Simulation summary

r2SCAN+U gives FeAgLaCaO6 (space group No. 7) a conduction-band density-of-states effective mass of 3.2 m₀, an electron effective density of states (Nc) at room temperature of 1.4e+20 per cm³, a separation between the lowest conduction band and the next one of the same spin of 0.20 eV, an effective mass of holes of 7.0 m₀, a hole density-of-states effective mass of 11 m₀ and an effective valence band density of states (300 K) of 9e+20 per cm³.
r2SCAN+rVV10 gives RbGeVTe3 (space group No. 11) a conduction-band density-of-states effective mass of 6.1 m₀, an electron effective density of states (Nc) at room temperature of 3.7e+20 per cm³, a separation between the lowest conduction band and the next one of the same spin of 0.00 eV, an energy separation to the opposite-spin conduction band minimum of 0.81 eV, an effective mass of holes of 0.90 m₀ and a hole density-of-states effective mass of 2.2 m₀.
r2SCAN+U gives Co6OF11 (space group No. 5) a conduction-band density-of-states effective mass of 12 m₀, an electron effective density of states (Nc) at room temperature of 1.1e+21 per cm³, a separation between the lowest conduction band and the next one of the same spin of 0.22 eV, an energy separation to the opposite-spin conduction band minimum of 2.15 eV, an effective mass of holes of 21 m₀ and a hole density-of-states effective mass of 18 m₀.
DFT (r2SCAN) gives Bi6NpO12 (space group R-3) a conduction-band density-of-states effective mass of 6.2 m₀, an electron effective density of states (Nc) at room temperature of 3.9e+20 per cm³, a separation between the lowest conduction band and the next one of the same spin of 0.00 eV, an energy separation to the opposite-spin conduction band minimum of 0.12 eV, a hole density-of-states effective mass of 24 m₀ and an effective valence band density of states (300 K) of 2.9e+21 per cm³.
r2SCAN+rVV10 gives GaNaK2Br4 (space group No. 10) a conduction-band density-of-states effective mass of 0.76 m₀, an electron effective density of states (Nc) at room temperature of 1.7e+19 per cm³, a splitting between the lowest and second-lowest conduction bands of 0.90 eV, an effective mass of holes of 3.2 m₀, a hole density-of-states effective mass of 6.1 m₀ and an effective valence band density of states (300 K) of 3.7e+20 per cm³.
r2SCAN+U predicts that V3ZnO8 (space group No. 45) has a conduction-band density-of-states effective mass of 3.2 m₀, an electron effective density of states (Nc) at room temperature of 1.4e+20 per cm³, a separation between the lowest conduction band and the next one of the same spin of 0.01 eV, an energy separation to the opposite-spin conduction band minimum of 0.10 eV, an effective mass of holes of 12 m₀ and a hole density-of-states effective mass of 8.0 m₀.
DFT (r2SCAN) predicts that Na2LiBN2 (space group C2/m) has a conduction-band density-of-states effective mass of 0.52 m₀, an electron effective density of states (Nc) at room temperature of 9.3e+18 per cm³, a splitting between the lowest and second-lowest conduction bands of 1.95 eV, an effective mass of holes of 2.1 m₀, a hole density-of-states effective mass of 2.7 m₀ and an effective valence band density of states (300 K) of 1.1e+20 per cm³.
r2SCAN+rVV10 predicts that GaLaSrS4 (space group No. 11) has a conduction-band density-of-states effective mass of 0.62 m₀, an electron effective density of states (Nc) at room temperature of 1.2e+19 per cm³, a splitting between the lowest and second-lowest conduction bands of 1.03 eV, an effective mass of holes of 0.68 m₀, a hole density-of-states effective mass of 1.3 m₀ and an effective valence band density of states (300 K) of 3.9e+19 per cm³.
r2SCAN+U gives CaLa2MnO6 (space group R-3) a conduction-band density-of-states effective mass of 4.1 m₀, an electron effective density of states (Nc) at room temperature of 2.1e+20 per cm³, a separation between the lowest conduction band and the next one of the same spin of 0.01 eV, an effective mass of holes of 2.3 m₀, a hole density-of-states effective mass of 5.2 m₀ and an effective valence band density of states (300 K) of 3e+20 per cm³.
DFT (r2SCAN) gives Dion–Jacobson layered perovskite Nb4Ca2NaRbO13 a conduction-band density-of-states effective mass of 0.95 m₀, an electron effective density of states (Nc) at room temperature of 2.3e+19 per cm³, a splitting between the lowest and second-lowest conduction bands of 0.02 eV, an effective mass of holes of 3.5 m₀, a hole density-of-states effective mass of 8.9 m₀ and an effective valence band density of states (300 K) of 6.7e+20 per cm³.
DFT (r2SCAN) predicts that indium sulfide (In2S3) (space group No. 12) has a conduction-band density-of-states effective mass of 0.14 m₀, an electron effective density of states (Nc) at room temperature of 1.3e+18 per cm³, a splitting between the lowest and second-lowest conduction bands of 1.46 eV, an effective mass of holes of 1.2 m₀, a hole density-of-states effective mass of 4.9 m₀ and an effective valence band density of states (300 K) of 2.7e+20 per cm³.
r2SCAN+rVV10 gives CsYGeS3 (space group P21/m) a conduction-band density-of-states effective mass of 1.8 m₀, an electron effective density of states (Nc) at room temperature of 6.1e+19 per cm³, a splitting between the lowest and second-lowest conduction bands of 0.84 eV, an effective mass of holes of 0.97 m₀, a hole density-of-states effective mass of 3.0 m₀ and an effective valence band density of states (300 K) of 1.3e+20 per cm³.
DFT (r2SCAN) predicts that VAg2O3F (space group No. 14) has a conduction-band density-of-states effective mass of 9.8 m₀, an electron effective density of states (Nc) at room temperature of 7.8e+20 per cm³, a splitting between the lowest and second-lowest conduction bands of 0.00 eV, an effective mass of holes of 3.5 m₀, a hole density-of-states effective mass of 3.5 m₀ and an effective valence band density of states (300 K) of 1.6e+20 per cm³.
r2SCAN+rVV10 gives C16H20NiO10 (space group No. 2) a conduction-band density-of-states effective mass of 2.1 m₀, an electron effective density of states (Nc) at room temperature of 7.7e+19 per cm³, a separation between the lowest conduction band and the next one of the same spin of 0.14 eV, an energy separation to the opposite-spin conduction band minimum of 0.00 eV, an effective mass of holes of 5.5 m₀ and a hole density-of-states effective mass of 5.1 m₀.
DFT (r2SCAN) predicts that Pb2Y2O7 (space group Fd-3m) has a conduction-band density-of-states effective mass of 0.34 m₀, an electron effective density of states (Nc) at room temperature of 5e+18 per cm³, a splitting between the lowest and second-lowest conduction bands of 2.10 eV, an effective mass of holes of 2.2 m₀, a hole density-of-states effective mass of 5.5 m₀ and an effective valence band density of states (300 K) of 3.2e+20 per cm³.
r2SCAN+rVV10 gives C18H12Br5Fe2N6S6 (space group No. 146) a conduction-band density-of-states effective mass of 18 m₀, an electron effective density of states (Nc) at room temperature of 2e+21 per cm³, a separation between the lowest conduction band and the next one of the same spin of 0.00 eV, an energy separation to the opposite-spin conduction band minimum of 1.54 eV, a hole density-of-states effective mass of 19 m₀ and an effective valence band density of states (300 K) of 2.2e+21 per cm³.
r2SCAN+rVV10 predicts that NaCdInBr6 (space group P312) has a conduction-band density-of-states effective mass of 0.39 m₀, an electron effective density of states (Nc) at room temperature of 6.2e+18 per cm³, a splitting between the lowest and second-lowest conduction bands of 1.29 eV, an effective mass of holes of 4.7 m₀, a hole density-of-states effective mass of 15 m₀ and an effective valence band density of states (300 K) of 1.4e+21 per cm³.
DFT (r2SCAN) predicts that TiGaSbO6 (space group No. 102) has a conduction-band density-of-states effective mass of 1.3 m₀, an electron effective density of states (Nc) at room temperature of 3.5e+19 per cm³, a splitting between the lowest and second-lowest conduction bands of 0.93 eV, an effective mass of holes of 1.6 m₀, a hole density-of-states effective mass of 1.6 m₀ and an effective valence band density of states (300 K) of 4.9e+19 per cm³.
r2SCAN+U predicts that ZnCoCr4O8 (space group F-43m) has a conduction-band density-of-states effective mass of 1.8 m₀, an electron effective density of states (Nc) at room temperature of 5.9e+19 per cm³, a separation between the lowest conduction band and the next one of the same spin of 0.26 eV, an effective mass of holes of 10 m₀, a hole density-of-states effective mass of 8.0 m₀ and an effective valence band density of states (300 K) of 5.7e+20 per cm³.
r2SCAN+U gives MnV2O4 (space group I41/a) a conduction-band density-of-states effective mass of 14 m₀, an electron effective density of states (Nc) at room temperature of 1.3e+21 per cm³, a separation between the lowest conduction band and the next one of the same spin of 0.00 eV, an energy separation to the opposite-spin conduction band minimum of 0.38 eV, an effective mass of holes of 14 m₀ and a hole density-of-states effective mass of 21 m₀.
r2SCAN+rVV10 gives C16H10Br12 (space group No. 2) a conduction-band density-of-states effective mass of 4.1 m₀, an electron effective density of states (Nc) at room temperature of 2.1e+20 per cm³, a splitting between the lowest and second-lowest conduction bands of 0.03 eV, an effective mass of holes of 4.4 m₀, a hole density-of-states effective mass of 4.1 m₀ and an effective valence band density of states (300 K) of 2.1e+20 per cm³.
DFT (r2SCAN) gives CuEr2KS4 (space group No. 63) a conduction-band density-of-states effective mass of 0.95 m₀, an electron effective density of states (Nc) at room temperature of 2.3e+19 per cm³, a splitting between the lowest and second-lowest conduction bands of 0.00 eV, an effective mass of holes of 0.92 m₀, a hole density-of-states effective mass of 1.3 m₀ and an effective valence band density of states (300 K) of 3.5e+19 per cm³.
DFT (r2SCAN) predicts that Tb2HfS5 (space group Pnma) has a conduction-band density-of-states effective mass of 0.69 m₀, an electron effective density of states (Nc) at room temperature of 1.5e+19 per cm³, a splitting between the lowest and second-lowest conduction bands of 0.42 eV, an effective mass of holes of 0.70 m₀, a hole density-of-states effective mass of 0.67 m₀ and an effective valence band density of states (300 K) of 1.4e+19 per cm³.
r2SCAN+rVV10 gives TmTbTl2S4 (space group No. 10) a conduction-band density-of-states effective mass of 1.0 m₀, an electron effective density of states (Nc) at room temperature of 2.6e+19 per cm³, a splitting between the lowest and second-lowest conduction bands of 0.10 eV, an effective mass of holes of 0.36 m₀, a hole density-of-states effective mass of 0.41 m₀ and an effective valence band density of states (300 K) of 6.5e+18 per cm³.